crystal  space group  system  functional  result
Ga$_{2}$Al$_{2}$AsSb$_{3}$  P3m1  +1% equibiaxial strain in (11-20)  DFT (r2SCAN)  out-of-plane strain normal to (11-20) -0.564 %
In$_{2}$SrF$_{4}$  I4/mmm  -  rVV10  ρ 4.910 g/cm³; average distance from each atom to its closest neighbor 2.482 Å; lattice parameter a 4.103 Å; lattice parameter c 15.80 Å; mean distance between the strontium site and the 8 closest atoms 2.511 Å